Calculated properties

InGaZnO$_4$ with an amorphous structure, O atom (neighbours Zn at 1.99 Å (which has 4 O), In at 2.15 Å (4 O), In at 2.18 Å (5 O), In at 2.34 Å (6 O); 1.94 Å from the defect) at an O vacancy (charge +2; the missing O was bonded to 2 In and 2 Zn; nearest metals Zn at 2.0 Å, In at 2.2 Å, In at 2.5 Å, Zn at 2.6 Å and Ga at 3.1 Å)
functional: r²SCAN
remark: not checked against measurements; a learned potential made the glass; includes a lasting rearrangement of the glass; without the cell's charged background, about 0.2 eV higher per unit of positive charge; with the core hole its sign may differ
initial-state ΔBE(O 1s) vs. the O mean in the defect-free film: 0.63 eV
O 1s binding energy shift in the initial-state approximation, relative to the same atom without the defect: 1.14 eV